First-principles data

cubic ZnRh2Se4 (Fd-3m, No. 227); r2SCAN meta-GGA; mean force-constant self-term for Zn: 80 N/m; mean force-constant self-term for Rh: 253 N/m; mean force-constant self-term for Se: 168 N/m